{"compound": "amorphous Ga-Zn oxide (Ga:Zn = 1:5)", "system": "Zn atom (bonded to 4 O at 1.91 to 2.08 Å), defect-free, quenched sample 3", "method": "LAK on r2SCAN geometries", "remark": "such values missed their lab check; a learned potential made the glass", "⁶⁷Zn NMR quadrupolar coupling parameter C_Q [MHz]": -21.7}
{"compound": "amorphous gallium zinc oxide with an atomic Ga:Zn ratio of 1:1", "system": "Zn atom (bonded to 4 O; 3.99 Å from the defect) at interstitial H (charge -1; as H on metal; nearest metals Zn at 1.6 Å, Ga at 2.1 Å, Ga at 2.4 Å, Zn at 3.0 Å and Zn at 3.1 Å)", "method": "HSE06 on r2SCAN geometries", "remark": "such values missed their lab check; a learned potential made the glass; usually not the lowest form at this charge", "⁶⁷Zn NMR quadrupolar coupling parameter C_Q [MHz]": -23.3}
{"compound": "amorphous In-Ga-Zn-O (In:Ga:Zn = 2:1:3)", "system": "Zn atom (bonded to 4 O; 3.04 Å from the defect) at interstitial H (charge -1; as H on metal; nearest metals In at 1.8 Å, Zn at 2.4 Å, Zn at 2.5 Å, In at 2.8 Å and Zn at 3.0 Å)", "method": "r2SCAN meta-GGA", "remark": "such values missed their lab check; a learned potential made the glass; usually not the lowest form at this charge", "⁶⁷Zn NMR quadrupolar coupling parameter C_Q [MHz]": -25.9, "quadrupolar asymmetry": 0.41}
{"compound": "amorphous In-Ga-Zn oxide (In:Ga:Zn = 1:1:2)", "system": "Zn atom (bonded to 4 O; to 5 O without the defect; 2.95 Å from the defect) at interstitial H (charge -1; as H on metal; nearest metals Ga at 1.7 Å, In at 1.9 Å, Zn at 2.8 Å, Zn at 2.9 Å and Zn at 3.2 Å)", "method": "r2SCAN meta-GGA", "remark": "such values missed their lab check; a learned potential made the glass; usually not the lowest form at this charge", "⁶⁷Zn NMR quadrupolar coupling parameter C_Q [MHz]": 31.1, "quadrupolar asymmetry": 0.27}
{"compound": "amorphous In-Ga-Zn-O (In:Ga:Zn = 1:1:4)", "system": "Zn atom (bonded to 4 O; 3.63 Å from the defect) at interstitial H (charge -1; as a hydroxyl; nearest metals Zn at 2.5 Å, Zn at 2.5 Å, Zn at 2.5 Å, Zn at 2.8 Å and Ga at 3.2 Å)", "method": "LAK on r2SCAN geometries", "remark": "such values missed their lab check; a learned potential made the glass; it may ionize in a larger cell; metals trap two of the electrons, and in HSE06 such forms are almost never as stable as charge +1; the sign means little, as η is near 1", "⁶⁷Zn NMR quadrupolar coupling parameter C_Q [MHz]": 13.9}
{"compound": "amorphous Ga-Zn oxide (Ga:Zn = 2:1)", "system": "Zn atom (bonded to 4 O; 3.46 Å from the defect) at interstitial H (charge -1; as a hydroxyl; nearest metals Ga at 2.4 Å, Zn at 2.7 Å, Ga at 2.7 Å, Ga at 3.0 Å and Zn at 3.1 Å)", "method": "r2SCAN meta-GGA", "remark": "such values missed their lab check; a learned potential made the glass; metals trap two of the electrons", "⁶⁷Zn NMR quadrupolar coupling parameter C_Q [MHz]": 23.7, "quadrupolar asymmetry": 0.25}
{"compound": "amorphous In-Ga-Zn-O (In:Ga:Zn = 1:3:2)", "system": "Zn atom (bonded to 5 O; 2.82 Å from the defect) at an O vacancy holding one H (charge -1; as H on metal; the missing O was bonded to 2 Ga and 1 Zn; nearest metals Ga at 1.5 Å, Ga at 1.6 Å, Zn at 2.0 Å, Ga at 3.5 Å and Zn at 3.5 Å)", "method": "HSE06 on r2SCAN geometries", "remark": "such values missed their lab check; a learned potential made the glass; metals trap two of the electrons, and in HSE06 such forms are almost never as stable as charge +1", "⁶⁷Zn NMR quadrupolar coupling parameter C_Q [MHz]": -25.4}
{"compound": "amorphous indium zinc oxide with an atomic In:Zn ratio of 1:5", "system": "Zn atom (bonded to 4 O; 3.31 Å from the defect) at an O vacancy holding one H (charge -1; as H on metal; the missing O was bonded to 1 In and 3 Zn; nearest metals Zn at 1.7 Å, Zn at 1.9 Å, In at 2.1 Å, Zn at 2.6 Å and Zn at 2.9 Å)", "method": "HSE06 on r2SCAN geometries", "remark": "such values missed their lab check; a learned potential made the glass; it may ionize in a larger cell; metals trap two of the electrons, and in HSE06 such forms are almost never as stable as charge +1", "⁶⁷Zn NMR quadrupolar coupling parameter C_Q [MHz]": -14.4}
{"compound": "amorphous In-Zn oxide (In:Zn = 1:2)", "system": "Zn atom (bonded to 5 O; 3.55 Å from the defect) at an O vacancy holding one H (charge +1; as H on metal; the missing O was bonded to 2 In and 2 Zn; nearest metals Zn at 1.9 Å, In at 2.1 Å, In at 2.2 Å, Zn at 2.7 Å and Zn at 3.4 Å)", "method": "LAK on r2SCAN geometries", "remark": "such values missed their lab check; a learned potential made the glass; includes a lasting rearrangement of the glass", "⁶⁷Zn NMR quadrupolar coupling parameter C_Q [MHz]": 28.1}
{"compound": "amorphous gallium zinc oxide with an atomic Ga:Zn ratio of 5:1", "system": "Zn atom (bonded to 4 O at 1.90 to 2.01 Å), non-defective cell, melt-quench realization 3", "method": "r2SCAN with semicore states", "remark": "such values missed their lab check; a learned potential made the glass", "⁶⁷Zn NMR quadrupolar coupling parameter C_Q [MHz]": 24.1}
{"compound": "amorphous indium zinc oxide with an atomic In:Zn ratio of 1:3", "system": "Zn atom (bonded to 4 O at 2.01 to 2.11 Å), non-defective cell, melt-quench realization 5", "method": "LAK on r2SCAN geometries", "remark": "such values missed their lab check; a learned potential made the glass", "⁶⁷Zn NMR quadrupolar coupling parameter C_Q [MHz]": -11.6}
{"compound": "amorphous In-Zn oxide (In:Zn = 2:1)", "system": "Zn atom (bonded to 3 O; 3.83 Å from the defect) at an O vacancy (charge 0; the missing O was bonded to 3 In; nearest metals In at 1.6 Å, In at 2.0 Å, In at 2.1 Å, Zn at 3.6 Å and Zn at 3.6 Å)", "method": "LAK on r2SCAN geometries", "remark": "such values missed their lab check; a learned potential made the glass", "⁶⁷Zn NMR quadrupolar coupling parameter C_Q [MHz]": 47.9}
{"compound": "amorphous gallium zinc oxide with an atomic Ga:Zn ratio of 1:2", "system": "Zn atom (bonded to 4 O; 3.83 Å from the defect) at an O vacancy holding one H (charge +1; as H on metal; the missing O was bonded to 3 Ga; nearest metals Ga at 1.8 Å, Ga at 1.9 Å, Ga at 2.5 Å, Zn at 3.4 Å and Zn at 3.6 Å)", "method": "LAK on r2SCAN geometries", "remark": "such values missed their lab check; a learned potential made the glass; includes a lasting rearrangement of the glass", "⁶⁷Zn NMR quadrupolar coupling parameter C_Q [MHz]": 28.1}
{"compound": "amorphous In-Ga-Zn-O (In:Ga:Zn = 5:1:6)", "system": "Zn atom (bonded to 4 O; 3.22 Å from the defect) at an O vacancy (charge 0; the missing O was bonded to 4 Zn; nearest metals Zn at 1.5 Å, Zn at 1.6 Å, Zn at 1.7 Å, Zn at 2.9 Å and Zn at 3.2 Å)", "method": "HSE06 on r2SCAN geometries", "remark": "such values missed their lab check; a learned potential made the glass", "⁶⁷Zn NMR quadrupolar coupling parameter C_Q [MHz]": 24.0}
{"compound": "amorphous In-Ga-Zn oxide (In:Ga:Zn = 2:3:1)", "system": "Zn atom (bonded to 5 O; 3.78 Å from the defect) at an O vacancy (charge 0; the missing O was bonded to 1 In and 2 Ga; nearest metals Ga at 1.6 Å, In at 1.7 Å, Ga at 2.2 Å, Zn at 2.9 Å and In at 3.1 Å)", "method": "r2SCAN meta-GGA", "remark": "such values missed their lab check; a learned potential made the glass", "⁶⁷Zn NMR quadrupolar coupling parameter C_Q [MHz]": 32.1, "quadrupolar asymmetry": 0.17}
{"compound": "amorphous In-Ga-Zn-O (In:Ga:Zn = 1:4:1)", "system": "Zn atom (bonded to 5 O at 1.94 to 2.37 Å), non-defective cell, melt-quench realization 8", "method": "r2SCAN with semicore states", "remark": "such values missed their lab check; a learned potential made the glass; the sign means little, as η is near 1", "⁶⁷Zn NMR quadrupolar coupling parameter C_Q [MHz]": -20.9}
{"compound": "amorphous indium zinc oxide with an atomic In:Zn ratio of 1:1", "system": "Zn atom (neighbours O at 1.87, 1.87 and 1.93 Å; nearest metal In at 3.04 Å; 2.4 Å from the defect) at an O vacancy (charge +2; the missing O was bonded to 2 In and 2 Zn; nearest metals Zn at 2.4 Å, In at 2.5 Å, Zn at 2.7 Å, In at 2.8 Å and Zn at 2.9 Å)", "method": "r2SCAN meta-GGA", "remark": "such values missed their lab check; a learned potential made the glass", "⁶⁷Zn NMR quadrupolar coupling parameter C_Q [MHz]": 55.0, "quadrupolar asymmetry": 0.22}
{"compound": "amorphous InGaZnO4 with a low mass density of 5.24 g cm⁻³", "system": "Zn atom (bonded to 5 O; to 4 O without the defect; 3.52 Å from the defect) at an O vacancy holding one H (charge -1; as H on metal; the missing O was bonded to 2 In and 1 Zn; nearest metals In at 1.5 Å, In at 1.8 Å, Zn at 2.1 Å, Ga at 3.3 Å and Zn at 3.5 Å)", "method": "LAK on r2SCAN geometries", "remark": "such values missed their lab check; a learned potential made the glass; it may ionize in a larger cell; metals trap two of the electrons, and in HSE06 such forms are almost never as stable as charge +1", "⁶⁷Zn NMR quadrupolar coupling parameter C_Q [MHz]": -24.2}
{"compound": "amorphous In-Ga-Zn-O (In:Ga:Zn = 1:3:6)", "system": "Zn atom (bonded to 4 O; 3.90 Å from the defect) at an O vacancy (charge +2; the missing O was bonded to 1 Ga and 2 Zn; nearest metals Zn at 1.8 Å, Ga at 2.4 Å, Zn at 2.5 Å, Zn at 2.7 Å and Ga at 2.8 Å)", "method": "LAK on r2SCAN geometries", "remark": "such values missed their lab check; a learned potential made the glass; includes a lasting rearrangement of the glass; the sign means little, as η is near 1", "⁶⁷Zn NMR quadrupolar coupling parameter C_Q [MHz]": -18.4}
{"compound": "amorphous In-Ga-Zn-O (In:Ga:Zn = 1:2:1)", "system": "Zn atom (bonded to 5 O; to 6 O without the defect; 2.64 Å from the defect) at an O vacancy holding one H (charge +1; as H on metal; the missing O was bonded to 2 Ga and 1 Zn; nearest metals Ga at 1.6 Å, Zn at 2.6 Å, Ga at 2.7 Å, Ga at 2.9 Å and Ga at 3.1 Å)", "method": "LAK on r2SCAN geometries", "remark": "such values missed their lab check; a learned potential made the glass", "⁶⁷Zn NMR quadrupolar coupling parameter C_Q [MHz]": -17.4}
{"compound": "amorphous In-Ga-Zn-O (In:Ga:Zn = 3:2:1)", "system": "Zn atom (bonded to 4 O; 3.56 Å from the defect) at an O vacancy holding one H (charge -1; as H on metal; the missing O was bonded to 2 In and 1 Ga; nearest metals Ga at 1.7 Å, In at 1.8 Å, In at 2.2 Å, Ga at 3.1 Å and Ga at 3.4 Å)", "method": "LAK on r2SCAN geometries", "remark": "such values missed their lab check; a learned potential made the glass; it may ionize in a larger cell; metals trap two of the electrons, and in HSE06 such forms are almost never as stable as charge +1", "⁶⁷Zn NMR quadrupolar coupling parameter C_Q [MHz]": 25.0}